Calculations on an extra C atom in amorphous Ta50C25N25 (mean over cells, without zero-point energy) with r²SCAN (remark: not checked against measurements; a most stable site has a host atom moved to another place, and a lower one may have been missed; a learned potential made the glass) yield a solution energy at the most stable site per atom, relative to diamond of -0.44 eV.
With r²SCAN, we obtain for a Zn atom (bonded to 4 O; 3.99 Å from the defect) at an O vacancy holding one H (charge +1; as H on metal; the missing O was bonded to 1 In and 2 Ga; nearest metals Ga at 2.0 Å, In at 2.1 Å, Ga at 2.2 Å, Ga at 3.1 Å and In at 3.6 Å) in In-Ga-Zn oxide (amorphous, 1:4:1 metal atomic ratio) (remark: not checked against measurements; a learned potential made the glass; without the cell's charged background, about 0.2 eV higher per unit of positive charge; with the core hole its sign may differ) a Zn 1s binding energy shift in the initial-state approximation, relative to the Zn mean in the pristine film of -0.03 eV and an initial-state contribution to the Zn 1s binding energy shift, referenced to the same atom with no defect present of 0.11 eV.
With PBEsol on HSE06 geometries, we obtain for a Pd-for-Ga substitution in β-Ga$_{2}$O$_{3}$ (charge -1, spin 1, on the Ga site with 6 O at a mean 2.00 Å, about Cs symmetry, nucleus: Ga with 6 O at 1.95 to 2.10 Å, 3.1 Å from the atom with the most spin, mean of 2 alike) an e²qQ/h for ⁶⁹Ga of 13.2 MHz and a local spin population from Voronoi analysis of -0.001 electrons.
Calculations on an Ir-for-Si substitution in NiSi (Pnma, #62) (rich limits set by the pure elements or spontaneous vacancies, ignoring other compounds) with r²SCAN (remark: not checked against measurements) yield a dissolution energy of Ir from bulk Ir (Ni-rich) of 1.16 eV and a dissolution energy of Ir from bulk Ir (Si-rich) of 2.11 eV.
With r²SCAN with HSE06 band edges, we obtain for a Ce-for-Be substitution in wurtzite BeO (P6$_{3}$mc, #186) (remark: an unsure finite-size correction; such peaks were too low in GaN; not checked against measurements) a luminescence band maximum for radiative capture of an electron by the defect with charge +2 of 5.31 eV.
With RPBE at r²SCAN's lattice, we obtain for a N-for-S substitution in zinc-blende ZnS (F$\bar{4}$3m, #216) (charge -1, Td symmetry, local vibrational mode: the highest of 2, 3-fold degenerate) a harmonic vibrational frequency (64-site supercell, single k-point) of 554 cm⁻¹.
With r²SCAN molecular dynamics, we obtain for one impact of a neutral 25 eV Ar atom on β-Si$_{3}$N$_{4}$(0001) with 6.0 NH$_{2}$ and 6.0 NH per nm², after adding 5.3 HCl per nm² (incident along the normal, aimed at a point 0.1 Å from the highest Si atom, on a line that passes 1.22 Å from H 4.1 Å above the top and 0.33 Å from H 3.1 Å above the top, slab at 0 K) (remark: not checked against measurements; the total energy wasn't well conserved; one trajectory, not a mean) an E$_{kin}$(reflected Ar) of 3.71 eV, a final-to-initial energy ratio of scattered Ar of 14.8 %, a rotational and vibrational kinetic energy of the NH4 (loose before the impact) ejected from the front (as it comes clear) of 0.73 eV, an energy along the normal that the NH4 (loose before the impact) ejected from the front lacks to escape of 2.71 eV and a lateral kinetic energy of the NH4 (loose before the impact) ejected from the front (as it comes clear) of 0.33 eV.
Calculations on an O atom (bonded to 4 Zn at 1.94 to 2.00 Å) in In-Ga-Zn oxide (amorphous, 5:1:6 metal atomic ratio) (defect-free, quenched sample 6) with r²SCAN (remark: such values missed their lab check; a learned potential made the glass) yield a ¹⁷O quadrupole coupling C_Q (eQV_zz/h) of -2.00 MHz and a quadrupole asymmetry parameter η of 0.63.
With HSE06, we obtain for a defect pair of a substitutional Pt atom and Li at an interstitial site in Si-I (in its lowest form at each charge) (remark: the spin is unsure) a (1+/0) donor level above the valence band of 0.51 eV, a pressure derivative of the (+1/0) level position above the valence-band maximum of 3 meV/GPa and a rate of change with pressure of E$_{C}$ − E$_{T}$ for the (+1/0) level of -21 meV/GPa.
Calculations on the H_Rh substitutional defect 0.8 Å beneath the Si-terminated MnP-type RhSi(011) surface (axes b < a < c, H sits at the side of the vacancy, whose formation is included) with rev-vdW-DF2 (remark: metastable, as the impurity lies lower away from the site) yield a height of H relative to the top atomic plane of the clean surface of -0.28 Å, an off-centre displacement of the hydrogen atom of 1.40 Å, a shortest d(H–Rh) of 1.71 Å, a shortest d(H–Si) of 1.79 Å, a Bader charge on H of -0.32 e and a max. host atom displacement of 0.18 Å.
Calculations on the etch step (*Ge)GeF3 + HF(g) → *GeH + GeF4(g) (HF breaking the last Ge-Ge back bond; once the site has reacted with 2 F2) on Ge(110):F (1 F per top Ge) (1.36 nm² cell) with transition-state theory on RPBE//r²SCAN+rVV10 (remark: r2SCAN+rVV10 missed its lab check on barriers) yield a log10 of the reaction rate per free site in s⁻¹ from the gas phase at 1 Torr and 25 °C of -34.3, a log10 of the reaction rate per free site in s⁻¹ from the gas phase at 1 Torr and 250 °C of -18.4 and a log10 of the reaction rate per free site in s⁻¹ from the gas phase at 1 Torr and 600 °C of -9.8.
Calculations on a Nb-for-W substitution in WN (Pm$\bar{3}$m, #221) with PBEsol on r²SCAN geometries (remark: not checked against measurements) yield a heat of solution of niobium (references: bulk Nb and bulk W) of -0.79 eV.
Calculations on the reaction Pt(CH3)3(Cp)* → Pt(CH2)(CH3)2(Cp)* + H* on Si-terminated PtSi(011) (axes b < a < c) precovered with 3.8 CH3 per nm² (1.58 nm² cell) with optB88-vdW//rev-vdW-DF2 (remark: the same calculation in rev-vdW-DF2 missed its lab check on clean surfaces' barriers; it binds differently on the clean surface) yield a transition-state energy relative to that on the clean surface, both referenced to the gas phase of 0.18 eV.
With rev-vdW-DF2, we obtain for the band of the symmetric La-O stretch of OH bonded to Hf and two La (mixed with the antisymmetric La-O stretch of O bonded to Hf and three La; skeletal bend at Hf bonded to two Cl and four O; one mode per cell) at the reacting site after the step O-HfCl3* + H2O → O-HfCl2(OH)* + HCl (earlier: HfCl4 binds at O-H and loses Cl as HCl) on hydroxylated (0001) face of La$_{2}$O$_{3}$ in the hexagonal phase with an areal density of 10.0 OH per nm² (1.2 nm² cell) (remark: such values missed their lab check in r2SCAN+rVV10; one of several forms of this termination; the product may have lower forms; less sure, as it couples to atoms that were held) a ν̃_harm of 314 cm⁻¹.
Calculations on NH2 adsorbed on Ru(0001) precovered with 1.9 Me-amd per nm² (1.59 nm² cell, Me-amd: N,N'-dimethylacetamidinate) with optB88-vdW//rev-vdW-DF2 (remark: the same calculation in rev-vdW-DF2 missed its lab check on clean surfaces) yield an E$_{f}$ (vs. NH$_{3}$(g), H$_{2}$(g)) of -0.59 eV.
With rev-vdW-DF2, we obtain for the reaction Ni(CO)* → Ni* + CO* on Al-terminated NiAl(100) (remark: this method missed its lab check; the barrier may be too low, as DFT didn't follow the whole path) an E$_{a}$ from the adsorbed reactant of 1.10 eV.